Within binary-encounter-Bethe (BEB) theory on Hartree-Fock orbitals with an ωB97M-V threshold, gaseous Si(O)Me2 (name: dimethyloxosilicon) (remark: not checked against measurements) is found to have an electron collisional ionisation rate coefficient in a Maxwellian plasma with kT_e = 2 eV of 1.7e-16 m³/s, an electron collisional ionisation rate coefficient in a Maxwellian plasma with kT_e = 3 eV of 1.5e-15 m³/s, an electron collisional ionisation rate coefficient in a Maxwellian plasma with kT_e = 5 eV of 1.1e-14 m³/s and an electron collisional ionisation rate coefficient in a Maxwellian plasma with kT_e = 10 eV of 6.3e-14 m³/s.
gaseous SiF(OMe) (name: fluoro(methoxo)silicon) was studied in binary-encounter-Bethe (BEB) theory on Hartree-Fock orbitals with an ωB97M-V threshold (remark: not checked against measurements), where its electron collisional ionisation rate coefficient in a Maxwellian plasma with kT_e = 2 eV equals 1.5e-16 m³/s, its electron collisional ionisation rate coefficient in a Maxwellian plasma with kT_e = 3 eV equals 1.2e-15 m³/s, its electron collisional ionisation rate coefficient in a Maxwellian plasma with kT_e = 5 eV equals 8.4e-15 m³/s and its electron collisional ionisation rate coefficient in a Maxwellian plasma with kT_e = 10 eV equals 4.7e-14 m³/s.
Within binary-encounter-Bethe (BEB) theory on Hartree-Fock orbitals with an ωB97M-V threshold, gaseous CuHF (name: fluorohydridocopper) (remark: not checked against measurements; Hartree-Fock's electronic state may differ from DFT's) is found to have an electron collisional ionisation rate coefficient in a Maxwellian plasma with kT_e = 2 eV of 3.3e-17 m³/s, an electron collisional ionisation rate coefficient in a Maxwellian plasma with kT_e = 3 eV of 3.9e-16 m³/s, an electron collisional ionisation rate coefficient in a Maxwellian plasma with kT_e = 5 eV of 3.4e-15 m³/s and an electron collisional ionisation rate coefficient in a Maxwellian plasma with kT_e = 10 eV of 2.2e-14 m³/s.
Within binary-encounter-Bethe (BEB) theory on Hartree-Fock orbitals with an ωB97M-V threshold, gaseous GaMe3(PH3) (name: trimethyl(phosphine)gallium) (remark: not checked against measurements) is found to have an electron collisional ionisation rate coefficient in a Maxwellian plasma with kT_e = 2 eV of 5.6e-16 m³/s, an electron collisional ionisation rate coefficient in a Maxwellian plasma with kT_e = 3 eV of 4.1e-15 m³/s, an electron collisional ionisation rate coefficient in a Maxwellian plasma with kT_e = 5 eV of 2.5e-14 m³/s and an electron collisional ionisation rate coefficient in a Maxwellian plasma with kT_e = 10 eV of 1.3e-13 m³/s.
gaseous AlMe(NHMe) (name: methyl(methylamido)aluminium) was studied in binary-encounter-Bethe (BEB) theory on Hartree-Fock orbitals with an ωB97M-V threshold (remark: not checked against measurements), where its electron collisional ionisation rate coefficient in a Maxwellian plasma with kT_e = 2 eV equals 8.6e-16 m³/s, its electron collisional ionisation rate coefficient in a Maxwellian plasma with kT_e = 3 eV equals 4.5e-15 m³/s, its electron collisional ionisation rate coefficient in a Maxwellian plasma with kT_e = 5 eV equals 2.2e-14 m³/s and its electron collisional ionisation rate coefficient in a Maxwellian plasma with kT_e = 10 eV equals 9.3e-14 m³/s.
gaseous Sn(O)H (name: hydridooxotin) was studied in binary-encounter-Bethe (BEB) theory on Hartree-Fock orbitals with an ωB97M-V threshold (remark: not checked against measurements; its ionization threshold is unsure), where its electron collisional ionisation rate coefficient in a Maxwellian plasma with kT_e = 2 eV equals 2.6e-16 m³/s, its electron collisional ionisation rate coefficient in a Maxwellian plasma with kT_e = 3 eV equals 1.8e-15 m³/s, its electron collisional ionisation rate coefficient in a Maxwellian plasma with kT_e = 5 eV equals 1e-14 m³/s and its electron collisional ionisation rate coefficient in a Maxwellian plasma with kT_e = 10 eV equals 4.6e-14 m³/s.
Within binary-encounter-Bethe (BEB) theory on Hartree-Fock orbitals with an ωB97M-V threshold, gaseous Zn(NEt2) (name: (diethylamido)zinc) (remark: not checked against measurements) is found to have an electron collisional ionisation rate coefficient in a Maxwellian plasma with kT_e = 2 eV of 8.3e-16 m³/s, an electron collisional ionisation rate coefficient in a Maxwellian plasma with kT_e = 3 eV of 4.7e-15 m³/s, an electron collisional ionisation rate coefficient in a Maxwellian plasma with kT_e = 5 eV of 2.5e-14 m³/s and an electron collisional ionisation rate coefficient in a Maxwellian plasma with kT_e = 10 eV of 1.2e-13 m³/s.
Within binary-encounter-Bethe (BEB) theory on Hartree-Fock orbitals with an ωB97M-V threshold, gaseous SiMe3(tBu) (name: (tert-butyl)trimethylsilane) (remark: not checked against measurements) is found to have an electron collisional ionisation rate coefficient in a Maxwellian plasma with kT_e = 2 eV of 3.9e-16 m³/s, an electron collisional ionisation rate coefficient in a Maxwellian plasma with kT_e = 3 eV of 3.6e-15 m³/s, an electron collisional ionisation rate coefficient in a Maxwellian plasma with kT_e = 5 eV of 2.6e-14 m³/s and an electron collisional ionisation rate coefficient in a Maxwellian plasma with kT_e = 10 eV of 1.5e-13 m³/s.
Within binary-encounter-Bethe (BEB) theory on Hartree-Fock orbitals with an ωB97M-V threshold, gaseous SiH2(OEt)2 (name: diethoxysilane) (remark: not checked against measurements) is found to have an electron collisional ionisation rate coefficient in a Maxwellian plasma with kT_e = 2 eV of 1.8e-16 m³/s, an electron collisional ionisation rate coefficient in a Maxwellian plasma with kT_e = 3 eV of 1.9e-15 m³/s, an electron collisional ionisation rate coefficient in a Maxwellian plasma with kT_e = 5 eV of 1.6e-14 m³/s and an electron collisional ionisation rate coefficient in a Maxwellian plasma with kT_e = 10 eV of 9.7e-14 m³/s.
Within binary-encounter-Bethe (BEB) theory on Hartree-Fock orbitals with an ωB97M-V threshold, gaseous SiHBrI2 (name: bromodiiodosilane) (remark: not checked against measurements) is found to have an electron collisional ionisation rate coefficient in a Maxwellian plasma with kT_e = 2 eV of 6.5e-16 m³/s, an electron collisional ionisation rate coefficient in a Maxwellian plasma with kT_e = 3 eV of 5.2e-15 m³/s, an electron collisional ionisation rate coefficient in a Maxwellian plasma with kT_e = 5 eV of 3.1e-14 m³/s and an electron collisional ionisation rate coefficient in a Maxwellian plasma with kT_e = 10 eV of 1.4e-13 m³/s.
Within binary-encounter-Bethe (BEB) theory on Hartree-Fock orbitals with an ωB97M-V threshold, gaseous W(OH)2 (name: dihydroxotungsten) (remark: not checked against measurements; Hartree-Fock's electronic state may differ from DFT's; a ground state's spin is unsure) is found to have an electron collisional ionisation rate coefficient in a Maxwellian plasma with kT_e = 2 eV of 7.6e-16 m³/s, an electron collisional ionisation rate coefficient in a Maxwellian plasma with kT_e = 3 eV of 3.9e-15 m³/s, an electron collisional ionisation rate coefficient in a Maxwellian plasma with kT_e = 5 eV of 1.8e-14 m³/s and an electron collisional ionisation rate coefficient in a Maxwellian plasma with kT_e = 10 eV of 7.3e-14 m³/s.
Within binary-encounter-Bethe (BEB) theory on Hartree-Fock orbitals with an ωB97M-V threshold, gaseous GaBr (name: gallium monobromide) (remark: not checked against measurements) is found to have an electron collisional ionisation rate coefficient in a Maxwellian plasma with kT_e = 2 eV of 3.6e-16 m³/s, an electron collisional ionisation rate coefficient in a Maxwellian plasma with kT_e = 3 eV of 2.6e-15 m³/s, an electron collisional ionisation rate coefficient in a Maxwellian plasma with kT_e = 5 eV of 1.5e-14 m³/s and an electron collisional ionisation rate coefficient in a Maxwellian plasma with kT_e = 10 eV of 6.6e-14 m³/s.